First-principles data

RbYIn2Br6 (R3) by WC (remark: doubtful: it includes the strain energy of another functional's geometry) → ΔH_f -1.46 eV per atom
TiNi5 (P63/mmc) by r²SCAN+rVV10 → ΔH_f -0.15 eV per atom
ordered Hg0.25Cd0.75S0.75Te0.25 (R3m) by HSE06 hybrid DFT (remark: doubtful: it includes the strain energy of another functional's geometry) → ΔH_f -0.57 eV per atom
dicobalt carbide (Pbcn) by r2SCAN meta-GGA → ΔH_f 0.23 eV per atom; vs measured: Co2C (Pnnm): formation enthalpy 16.7 kJ/mol (298 K)
Mo2S2SeTe (P21/m) by PET-OMat-S (machine-learned potential) (remark: doubtful: it relaxed to a cell whose proportions differ from the given one's by over 8%) → ΔH_f -0.62 eV per atom
V6CrRu (P4/mmm) by SevenNet-0 (machine-learned potential) → ΔH_f -0.19 eV per atom
carbon dioxide (Pnma) by r²SCAN+rVV10 → ΔH_f -1.40 eV per atom
Ca2Ir4GaSi3 (P-4m2) by TPSS (remark: doubtful: it includes the strain energy of another functional's geometry) → ΔH_f -0.80 eV per atom
Zr2RhCu3Al2 (P3m1) by HSE06 hybrid DFT → ΔH_f -0.55 eV per atom
V2ReS6 (Cm) by r²SCAN+D3(BJ) → ΔH_f -1.03 eV per atom
CsNa2AsSe4 (I-42m) by r2SCAN meta-GGA → ΔH_f -0.89 eV per atom
Pt2AgCu3Al2 (R3m) by DFT-LDA (remark: doubtful: it includes the strain energy of another functional's geometry) → ΔH_f -0.41 eV per atom
Fe3SnS2 (P63/mmc) by HSE06 hybrid DFT (remark: doubtful: it includes the strain energy of another functional's geometry) → ΔH_f 0.03 eV per atom
Sr2RhZn (Amm2) by SevenNet-l3i5 (machine-learned potential) → ΔH_f -0.32 eV per atom
barium platinate (P63/mmc) by r2SCAN meta-GGA → ΔH_f -1.70 eV per atom
ordered CaPd2As1.5Sb0.5 (P-4m2) by WC (remark: doubtful: it includes the strain energy of another functional's geometry) → ΔH_f -0.72 eV per atom
HfZr2Se6 (P-3m1) by LAK (remark: doubtful: it includes the strain energy of another functional's geometry) → ΔH_f -1.06 eV per atom
Cr5Ga2C3 (R-3m) by MACE-MPA-0 (machine-learned potential) → ΔH_f -0.14 eV per atom
ZnCdSn2O6 (R3) by MACE-MPA-0 (machine-learned potential) → ΔH_f -1.61 eV per atom
lutetium niobate (I41/amd) by SCAN → ΔH_f -3.36 eV per atom
CaLa3Pt2Si2 (P-1) by rev-vdW-DF2 (remark: doubtful: it includes the strain energy of another functional's geometry) → ΔH_f -0.85 eV per atom
ordered AgInTe1.5S0.5 (C2) by PET-OMAD-S (machine-learned potential) → ΔH_f -0.25 eV per atom
Eu2MgH6 (P-3m1) by DFT (PBEsol) → ΔH_f -0.53 eV per atom
ordered Sr0.5Ca0.5AuIn (P-3m1) by DFT-LDA (remark: doubtful: it includes the strain energy of another functional's geometry) → ΔH_f -0.67 eV per atom
ordered Hg0.5Zn0.5Se (Pmc21) by DFT-LDA (remark: doubtful: it includes the strain energy of another functional's geometry) → ΔH_f -0.39 eV per atom
NbMo2S4Se2 (P3m1) by LAK (remark: doubtful: it includes the strain energy of another functional's geometry) → ΔH_f -0.86 eV per atom
Nb8CuNi3Ag12 (R-3m) by DFT (PBEsol) → ΔH_f 0.43 eV per atom
Cr3Ge5Se2Te6 (Cm) by PET-OMat-S (machine-learned potential) → ΔH_f -0.08 eV per atom
Pd2Al3 (P63/mmc) by r2SCAN meta-GGA → ΔH_f -0.57 eV per atom
CuC6F5 (Cmcm) by vdW-DF2 (remark: doubtful: it includes the strain energy of another functional's geometry) → ΔH_f -0.63 eV per atom
Fe2Al3Si (Fd-3m) by DFT (PBEsol) → ΔH_f -0.46 eV per atom
Ba3SnBr2 (Immm) by DFT (PBEsol) → ΔH_f -1.50 eV per atom